4H-SiC, P_Si-Be_Si complex, 4H polytype, charge 0, C1 symmetry, atom: the defect's Be, with 4 C as neighbours by r²SCAN -> highest single-atom vibrational wavenumber with all other atoms frozen 616 1/cm, ν̃_E (intermediate-stiffness axis, all other atoms fixed) 573 1/cm, lowest vibrational wavenumber from the single-atom partial Hessian (all other atoms frozen) 391 1/cm